{"compound": "a-In2O3", "system": "In atom (bonded to 5 O; to 6 O without the defect; 3.22 Å from the defect) at interstitial H (charge -1; as a hydroxyl; nearest metals In at 2.7 Å, In at 2.9 Å, In at 2.9 Å, In at 3.0 Å and In at 3.2 Å)", "method": "LAK on r2SCAN geometries", "remark": "such values missed their lab check, which had only other elements; a learned potential made the glass; the structure isn't a minimum in HSE06; it may ionize in a larger cell; metals trap two of the electrons, and in HSE06 such forms are almost never as stable as charge +1; includes a lasting rearrangement of the glass; the sign means little, as η is near 1", "quadrupole coupling C_Q of ¹¹⁵In [MHz]": -209}
{"compound": "an SnS-type monolayer of SnS", "system": "at +4% strain along the armchair axis with the other axis held, relaxed from a polar start", "method": "DFT-LDA", "remark": "not checked against measurements", "2D stress along the armchair axis (positive if tensile) [N/m]": 0.93, "2D stress along the zigzag axis (positive if tensile) [N/m]": 0.72}
{"compound": "c-CeO2(111) (fluorite, Fm-3m, free-standing slab, 5 cation layers)", "system": "5 H2O adsorbed on each surface per 51 Å² cell", "method": "r2SCAN+rVV10", "remark": "not checked against measurements", "mean bond length in cation layer 1 (counted from the surface, mean of both faces) [Å]": 2.334, "mean bond length in cation layer 2 (counted from the surface, mean of both faces) [Å]": 2.349, "mean bond length in cation layer 3 (counted from the surface, mean of both faces) [Å]": 2.350}
{"compound": "amorphous In-Ga-Zn oxide (In:Ga:Zn = 2:3:1)", "system": "Zn atom (bonded to 4 O at 1.84 to 2.00 Å), defect-free, quenched sample 2", "method": "r²SCAN", "remark": "such values missed their lab check; a learned potential made the glass", "quadrupole coupling C_Q of ⁶⁷Zn [MHz]": -23.8, "field-gradient asymmetry η": 0.46}